First-principles data

Q: What does OFR2 give for AlScSr2O6 (space group Fm-3m, cubic)?
A: The cell volume per atom is 12.2 Å³/atom.

Q: What does DFT-LDA give for Zn7Se6Te (space group R3m, rhombohedral) (remark: doubtful: the gap is so narrow that the bands may be inverted)?
A: The effective mass of electrons is 0.07 m_e.

Task: estimate the GFN1-xTB (tight binding) result for SnSi5 (space group P3m1, trigonal).
Answer: cell volume per atom 23.4 Å³/atom

Task: estimate the DFT-LDA result for CaBaPBr (space group R-3m, rhombohedral).
Answer: calculated Eg (direct) 2.148 eV

Task: estimate the PBEsol+DMFT result for Sc4NiMg3 (space group Im-3m, cubic).
Answer: largest screened d-shell local moment in the paramagnetic phase 0.072 μ_B, max. d-shell μ_inst 1.036 μ_B and quasiparticle mass enhancement factor m*/mb 1.024

Task: estimate the rMS-RPBEl result for ordered AlP0.875As0.125 (space group P3m1, trigonal) (on the lattice of Ga8P7As).
Answer: calculated Eg (direct) 2.574 eV

Q: What does HSE06 hybrid DFT give for Bi3O4Br (space group P4/mmm, tetragonal)?
A: The calculated Eg (direct) is 2.668 eV and the median energy of optical excitations is 7.274 eV.

Task: estimate the HSE12s result for ordered Ta0.5Nb0.5W (space group Pm, monoclinic) (on the lattice of TaW2Mo).
Answer: calculated electronic band gap 0.00 eV

Task: estimate the DFT-LDA result for Al4AgMg (space group C2/m, monoclinic).
Answer: calculated electronic band gap 0.00 eV

Q: What does DFT-LDA give for Cd4PbSe5 (space group I-4, tetragonal)?
A: The calculated Eg (direct) is 1.506 eV.

Q: What does DFT-LDA give for NaLiCdO2 (space group C2/m)?
A: The effective mass of electrons is 0.30 m_e.

Q: What does r2SCAN meta-GGA give for Ni2Y2Si (space group Immm, orthorhombic)?
A: The resistivity ρ at 300 K is 43.5 uOhm cm.